First-principles data

| Compound | Symmetry | Case | lab value | Functional | Result |
|---|---|---|---|---|---|
| monoclinic Zr6N | C2/m | P_N, substituted fraction x = 1/4 | - | HSE06 | DOS near E_F (about ±0.4 eV) 0.579 states/eV per atom |
| L12 Rh3Nb | - | Pt_Rh, Pt doping level: 16.7% | - | HISS | DOS near E_F (about ±0.4 eV) 0.410 states/eV per atom |
| trigonal Sn4Ni3Pt2 | P3m1 | neutral Sn_Pt (8-fold site), 36-site supercell | - | r2SCAN+rVV10 | DOS near E_F (about ±0.4 eV) 0.429 states/eV per atom |
| monoclinic Zr3C2N | C2/m | - | - | MS-B86bl | DOS near E_F (about ±0.4 eV) 0.181 states/eV per atom |
| hexagonal IrB3 | P-6m2 | - | - | GAM | DOS near E_F (about ±0.4 eV) 0.434 states/eV per atom |
| MnCo2Ge | P4/mmm | - | MnCo2Ge (L21, Fm-3m): ordered moment = 3.6 μB (for Mn) | AM05 | DOS near E_F (about ±0.4 eV) 0.518 states/eV per atom; spin polarisation in the vicinity of the Fermi level 40.98 %; highest spin magnetic moment among all atomic sites 2.959 μB |
| triclinic Ge2SbSe3 | P-1 | In_Ge (3-fold site), substituted fraction x = 1/12 | - | HSE06 | DOS near E_F (about ±0.4 eV) 0.184 states/eV per atom |
| tetragonal AlGa3Pt4Ca2 | P-4m2 | neutral Ca_i, 30-site supercell | - | r2SCAN+SOC | DOS near E_F (about ±0.4 eV) 0.375 states/eV per atom |